Calculated properties

Calculations on δ-NbN(100) deposited on perovskite NdScO3(100) with r2SCAN+rVV10 (remark: this method failed a lab check: work of separation) yield an ideal work of separation (W_sep) of 2.08 J m-2.
With DFT (r2SCAN), we obtain for CaPt4Ga2 (No. 136) a calculated Eg of 0.00 eV.
Calculations on cubic ZnS(100) deposited on tetragonal HfO2(100) with r2SCAN+rVV10 yield an ideal work of separation (W_sep) of 1.24 J m-2, a shortest interatomic distance across the interface of 1.95 angstrom and an interface dipole of 1.09 eV.
Calculations on a Sn/AlP(001) Schottky contact with r2SCAN with HSE06 band edges (remark: this method failed a lab check: a barrier's change between two contacts on one III–V crystal; this method failed a lab check: a barrier's change between two nitrides or other such compounds on Si or Ge) yield an n-type Schottky barrier of 0.562 eV and a p-type Schottky barrier of 1.70 eV.